1. In3ScS6 in P-31c: r2SCAN shear modulus 9 GPa, Young's modulus 23 GPa
2. PbMg4GeV2O12 in I-42d: r2SCAN shear modulus 55 GPa, Young's modulus 144 GPa